Calculated properties

With r2SCAN+rVV10, we obtain for the (110) surface plane of MnY2Se4 (Fd-3m) (a half layer of YSe2 termination above YMnSe2, from the bulk band edges) an electron affinity of 4.8 eV.
Calculations on the (331) surface plane of vacancy-ordered double perovskite cesium tin(IV) iodide (CsI3 termination above Sn, from the bulk band edges) with hybrid DFT (HSE06) yield an electron affinity of 5.3 eV.